Computed values

## HfZr2TaS8 [P3m1]
DFT-r2SCAN results
remark: doubtful: it includes the strain energy of another functional's geometry
mixing enthalpy with respect to P-3m1 HfZrS4 and P-3m1 ZrTaS4: 7.340 meV/atom